Computed values

## Zr(CH$_3$)$_3$F···Al(CH$_3$)$_2$F product complex formed by gas-phase ligand exchange between Zr(CH$_3$)$_2$F$_2$ and Al(CH$_3$)$_3$, in the singlet electronic state
ωB97X-D3(BJ) results
distance between the Al and F atoms that become bonded in the reaction: 1.81 Å
Mayer bond order (MBO) of the Al–F bond created during the reaction: 0.59

## the gas-phase reaction CH3CH2NH2 → C2H4 + NH3
RPBE//PBE0-D3(BJ) results
reaction enthalpy at 298 K: 41.9 kJ mol⁻¹

## Zn-substituted GaP (F-43m, Ga-site dopant fraction 6.25%, dopant concentration 1.5×10²¹ cm⁻³), non-SOC calculation, ordered array of neutral impurities, host at its undoped r2SCAN lattice constants
TASK on r2SCAN geometries results
remark: not checked against measurements
free holes per dopant: 1

## antiparallel bilayer CaI$_2$ with AbC AcB stacking, stacking written from the bottom layer up, anion sites capitalized
DFT-LDA results
remark: not checked against measurements
VBM energy with the top-side vacuum level set to zero: -6.694 eV
conduction band edge E$_c$ relative to the vacuum level on the upper side: -3.281 eV

## amorphous Ga-Zn oxide (Ga:Zn = 5:1), O atom (bonded to 3 Ga; 3.19 Å from the defect) at an O vacancy (charge +2; the missing O was bonded to 3 Ga; nearest metals Ga at 1.9 Å, Ga at 2.6 Å, Ga at 2.8 Å, Ga at 3.0 Å and Ga at 3.0 Å)
LAK on r2SCAN geometries results
remark: such values missed their lab check; a learned potential made the glass; includes a lasting rearrangement of the glass
¹⁷O quadrupolar coupling constant C_Q: 4.75 MHz

## rutile TiO2 with 4 interstitial H and 1 Ti vacancy in 16 formula units, lowest-energy config. found, stress σ = 0, s.g. P1
r2SCAN+rVV10 results
remark: not checked against measurements; the rutile cell can't hold a distortion that may lower it
normalized projection of the VBM onto O atoms: 0.97
Ti character of the CBM: 0.95
O character of the CBM: 0.05

## aqueous NH$_3$-assisted hydrolysis intermediate for Si-O bond scission in the SiO$_2$ model cluster Si(OH)F$_2$-OSi(OH)$_3$, 3 further explicit waters, etchant at 1 mol/L, associative path; at this point: adduct
ωB97M-V/SMD//B3LYP-D4 results
Wiberg bond index of the Si–O bond to the leaving group: 0.67
intrinsic atomic orbital (IAO) charge on the Si center: 1.95 e
IAO partial charge of the leaving oxygen atom: -1.03 e

## Pca2_1 HfO$_2$ (010) slab in vacuum (6 cation layers), top and bottom surfaces each losing 2 O per 26 Å² cell and gaining 2 F per O lost, polar direction c
r2SCAN on r2SCAN+rVV10 geometries results
remark: not checked against measurements; the bare film is only metastable; it may have no barrier to the lower form; only metastable
E(products) − E(reactants) per O replaced by 2 F when the clean slab reacts with HF and liberates H$_2$O: -2.690 eV

## amorphous GaZnO_x (Ga/Zn = 1/2), O atom (bonded to 3 Ga; 2.55 Å from the defect) at interstitial H (charge -1; as H on metal; nearest metals Zn at 1.7 Å, Ga at 1.7 Å, Ga at 2.7 Å, Zn at 2.8 Å and Zn at 3.1 Å)
r²SCAN results
remark: not checked against measurements; a learned potential made the glass; usually not the lowest form at this charge; without the cell's charged background, about 0.2 eV higher per unit of positive charge; with the core hole its sign may differ
initial-state contribution to the O 1s binding energy shift from the average over O atoms in the defect-free film: 0.54 eV
initial-state O 1s core-level binding energy shift relative to the same atom in the defect-free structure: -0.26 eV

## bare GaN(10-10), surface N atom (bonded to H and 3 Ga; level with the adsorbate-free surface's top heavy atom) beside the adsorbed product of the step NH3 → NH2* + H* (NH3 dissociates at a bond to H), coverage 1.01 per nm²
r2SCAN+rVV10 results
remark: the product may have lower forms
N–H bond length: 1.02 Å
distance from N to its nearest bonded Ga neighbour: 1.95 Å
maximum N–Ga bond length: 1.96 Å

## Ni2Si (Pnma), interstitial Fe
optB86b-vdW on r2SCAN geometries results
remark: not checked against measurements; it pushes an atom of Ni off its site
solution energy of Fe relative to bulk Fe: 3.20 eV

## Sc in place of one Mo atom in the top plane of the Mo(100) surface
rev-vdW-DF2 results
remark: run without spin, though it may be magnetic
vertical position of Sc above the clean surface's outermost atoms: 0.42 Å
Δr(Sc) relative to the lattice site: 0.50 Å
distance from the scandium atom to its nearest molybdenum neighbor: 2.87 Å
Bader effective charge of Sc: 1.19 e
maximum host-atom displacement: 0.17 Å

## interstitial Pt atom in amorphous hydrogenated silicon nitride, a-SiN:H, containing 20 at.% H, charge state +2, E$_F$ at midgap, averaged over the lowest-energy site of each cell
r²SCAN results
remark: not checked against measurements; the glass is a bond-switching model; the glass settled further in some cells; charge or spin leaves the guest in some cells
solution energy referenced to bulk Pt: 3.59 eV
solution energy relative to a free platinum atom: -2.07 eV

## reaction H$_2$* + F* → HF* + H* on Al/Ru-terminated RuAl(110)
optB88-vdW//rev-vdW-DF2 results
remark: not checked against measurements
reaction energy with each species adsorbed separately: 0.80 eV

## near-interface oxygen vacancy in the Al$_2$O$_3$/In-terminated InAs(001) stack, 0.4 Å into the amorphous Al2O3 from interface 1, the upper cation-terminated (001) face of InAs against Al2O3
TASK results
remark: one site in one model; shallow levels aren't counted; includes a wider rearrangement of the stack; a lower structure may be missing
thermodynamically stable charge state for E$_F$ at the InAs valence band maximum: 2 e
q (E$_F$ at InAs CBM): 0.00 e

## reaction Rh(EtCp)(cod)* → Rh(cyclo[CCH2CH2CHCHCH2CH2CH])(EtCp)* + H* on Rh(211) precovered with 7.9 O per nm², 1.78 nm² cell, cod: 1,5-cyclooctadiene
optB88-vdW//rev-vdW-DF2 results
remark: the same calculation in rev-vdW-DF2 missed its lab check on clean surfaces' barriers; the layer rearranges into a higher form than its reference, and a lower one may exist; it binds differently on the clean surface
transition-state energy relative to that on the clean surface, both referenced to the gas phase: 1.84 eV

## triniobium aluminide (Pm-3n), isolated 1.09 nm thick (111) slab, conduction along [10-1] at 300 K, decomposed by atomic-sphere projection, 15 layers of atoms, each face ending in aluminum
r²SCAN results
ballistic conductance projected onto layer 1 from the top (Al), normalised to the total: 0.6 %
ballistic conductance projected onto layer 2 from the top (Nb), normalised to the total: 15.2 %
ballistic conductance projected onto layer 3 from the top (Al), normalised to the total: 0.4 %
ballistic conductance projected onto layer 4 from the top (Nb), normalised to the total: 12.6 %
ballistic conductance projected onto layer 5 from the top (Al), normalised to the total: 0.2 %
ballistic conductance projected onto layer 6 from the top (Nb), normalised to the total: 13.5 %

## tungsten (Im-3m), kink in the [001]-directed step bounding the (110) terrace, modeled as a stepped and kinked (14 7 -1) surface, not reconstructed, inter-kink distance = 11.0 Å, terrace width = 6.7 Å
RPBE on rescaled PBEsol geometries results
remark: the same calculation in r2SCAN+rVV10 missed its lab check; not converged with the slab's thickness or the k-mesh; negative in at least one functional, perhaps from numerical error or the kinks' interaction
kink creation energy: -15 meV

## splitting of Si(CH$_3$)F$_2$–OSiH$_3$ (a cluster mimicking low-k organosilica) at the Si–O bond by HF under aqueous conditions, 3 additional explicit water molecules, 1 M etchant, associative pathway, not the lowest path found
LC-ωPBE-D3(BJ)/SMD//B3LYP-D4 results
remark: this method missed its lab check
Gibbs free energy barrier at 25 °C (largest rise from the reactants or any preceding minimum): 55.9 kJ mol⁻¹

## amorphous InZnO_x (In/Zn = 1/2), Zn atom (bonded to 4 O; 2.87 Å from the defect) at interstitial H (charge -1; as H on metal; nearest metals Zn at 1.8 Å, In at 2.0 Å, In at 2.1 Å, Zn at 2.9 Å and Zn at 2.9 Å)
r²SCAN results
remark: not checked against measurements; a learned potential made the glass; usually not the lowest form at this charge; includes a lasting rearrangement of the glass; without the cell's charged background, about 0.2 eV higher per unit of positive charge; with the core hole its sign may differ
initial-state contribution to the Zn 1s binding energy shift from the average over Zn atoms in the defect-free film: -0.17 eV
initial-state Zn 1s core-level binding energy shift relative to the same atom in the defect-free structure: 0.05 eV

## Zn$_2$SnO$_4$ (P$_{4122}$) with Ce at 3.1×10²¹ cm⁻³ on 12.5% of Zn sites, r2SCAN cell dimensions of the dopant-free crystal, periodic neutral dopants on 4-coordinate sites with O ligands, spin-orbit effects excluded
TASK on r2SCAN geometries results
remark: not checked against measurements
band velocity at the Fermi surface normalized to the undoped band's (corrected for the dopant array's band folding): 0.97
band-unfolding weight on the Fermi surface: 78 %
Ce contribution to the band at the Fermi level: 8.7 %
host band weight on the substitution site before doping (at the Fermi surface): 3.1 %

## bulk GaN (P63mc) in which antimony occupies 6.25% of the nitrogen positions (impurity density 2.7×10²¹ cm⁻³), non-SOC calculation, ordered array of neutral impurities, host at its undoped r2SCAN lattice constants
LAK on r2SCAN geometries results
remark: not checked against measurements; the valence band edge is ill-defined
calculated first moment of the lowest in-gap impurity band above the VBM: 0.15 eV
calculated E$_{min}$(IB) − E$_{VBM}$ for the lowest in-gap impurity band: -0.52 eV
calculated E$_{top}$ − E$_{VBM}$ of the lowest in-gap impurity band: 0.58 eV
lowest in-gap IB filling: 100 %
antimony share of the lowest impurity-derived band in the band gap: 36 %
antimony-neighbour weight of the lowest impurity band in the gap: 24 %

## gaseous SiMe(SH), name: methyl(sulfanyl)silicon
binary-encounter-Bethe (BEB) theory on G0W0 levels//ωB97X-D3(BJ) results
remark: not checked against measurements
70 eV total electron ionisation (EI) cross-section: 11.4 Å²
100 eV total electron ionisation (EI) cross-section: 10.5 Å²
200 eV total electron ionisation (EI) cross-section: 7.82 Å²
500 eV total electron ionisation (EI) cross-section: 4.35 Å²
1000 eV total electron ionisation (EI) cross-section: 2.58 Å²

## a single Ag adatom at a close-packed step of Ni(100)
transition-state theory on r2SCAN+rVV10 with RPBE's prefactor results
remark: this method missed its lab check on barriers; the prefactor is assumed, and may be tenfold off
exchange rate per path for step descent at 25 °C: 1.1e-07 s⁻¹
exchange rate per path for step descent at 100 °C: 0.00082 s⁻¹
exchange rate per path for step descent at 250 °C: 21 s⁻¹
exchange rate per path for step descent at 400 °C: 5800 s⁻¹

## Ga$_7$AlAs$_8$ (F-43m), Cu$_\text{Al}$, chemically ordered alloy
r2SCAN with HSE06 band edges results
remark: spin-orbit coupling matters here, and is left out; less sure for a partly filled d or f shell; this method missed its lab check
(2-/1-) thermodynamic transition level above the valence band edge: 0.60 eV
(2-/1-) thermodynamic transition level below the conduction band edge: 0.88 eV

## short-circuited Cr(111)/ZrO$_2$(111)/Cr(111) capacitor with the film in the ferroelectric Pca2_1 phase, single-domain ferroelectric 6 cation planes thick, misfit taken up by straining bcc Cr, abrupt interfaces, taking P = 0 for cubic fluorite
r2SCAN+rVV10 results
remark: not checked against measurements
algebraically smaller principal strain of the electrode made commensurate with the film (compression negative): 3.8 %
electrode ε$_1$ (higher principal value, matched to film, tensile +): 6.5 %

## hydroxylated wurtzite ZnO(10-10) with 3.0 terminal OH, 3.0 bridging OH and 3.0 H$_2$O per nm², reaction O-H* + SiH2(NEt2)2 → O-SiH2(NEt2)* + HNEt2 (first ligand exchange), 1.34 nm² simulation cell
HSE06-D3(BJ)//r2SCAN+rVV10 results
remark: not checked against measurements
adsorption energy before reaction (negative if bound): -0.85 eV
reaction energy ΔE, separated reactants → separated products: 0.18 eV
E$_{rxn}$ at the most stable site found (separated products vs. separated reactants): -1.01 eV

## the reaction 2 Ni(EtCp)2(g) + 3 AlI3(g) + 5/2 H2(g) → Ni2Al3(s) + 4 cyclo[C(CHCH3)CHCHCHCH](g) + 9 HI(g)
ωB97M-V with measured sublimation enthalpies and rev-vdW-DF2's formation energy of the solid results
remark: this method missed its lab check
ΔH_298K for the reaction: 8.38 eV

## a free-standing (101) film of 6 cation layers cut from tetragonal (P42/nmc) HfO2, indexed on a 3.6 × 3.6 × 5.2 Å cell, with 2 H2O taken up on each face, doped with 1 Ti for Hf per 45 Å² cell, dopants in the outermost cation layer at the face with the lower vacuum level before doping
r2SCAN on r2SCAN+rVV10 geometries results
remark: the same calculation in r2SCAN+rVV10 missed its lab check; includes the doped film's leaving its phase
ΔE$_{seg}$(Ti) referenced to the slab centre (favourable if < 0): -0.632 eV per Ti

## homogeneous gas-phase protolytic reaction between SiHCl$_3$ and CH$_3$C(O)OH producing SiCl$_3$OC(CH$_3$)(O) and H$_2$
r2SCAN-D4//ωB97X-D3(BJ) results
remark: the same calculation in ωB97M-V missed its lab check on activation energies
activation enthalpy ΔH‡ at 298 K for the singlet pathway from isolated reactants: 59.9 kJ mol⁻¹

## HBr/InAs(110), clean surface, non-dissociative adsorption, θ = 0.64 nm⁻²
HSE06-D3//r2SCAN+rVV10 results
remark: the same calculation in r2SCAN+rVV10 missed its lab check; at best metastable, as a reacted form is lower in r2SCAN+rVV10
adsorption energy, negative when adsorption is favourable: -0.46 eV

## pristine Ir(111) slab, band of the Ir-H stretch of IrH bonded to 9 Ir (2 modes per cell) at the reacting site after the step H2 → H* + H* (H2 dissociates at a bond to H), slab model with a cell area of 1.0 nm²
GGA-PBEsol results
remark: such values missed their lab check in r2SCAN+rVV10; the product may have lower forms
harmonic freq. (intensity-weighted avg.): 2176 1/cm